DFT results

Compound & System & Method & Remark & Intrinsic coercive field from the maximum slope of the switching path, forward [MV/cm] & Intrinsic coercive field from the maximum slope of the switching path, backward [MV/cm] \\
\hline
polar orthorhombic (Pca21) Hf0.5Zr0.5O2 & (101) film at +2% biaxial strain, one quasi-random Hf16Zr16O64 cell, uniform polarization reversal with oxygen crossing the cation planes, through Pbcm & r2SCAN+rVV10 & this method missed its lab check; real films switch at far lower fields & 17.4 & 17.5 \\
ZrO2:La (Pca2₁, 6.25% cation-site substitution, 1.56% of O sites vacant for charge balance) & film orientation (111), biaxial strain -3%, one Zr30La2O63 SQS, switching path: uniform, polar ↔ spacer layer swap & r2SCAN+rVV10 & this method missed its lab check; real films switch at far lower fields & 9.2 & 4.0 \\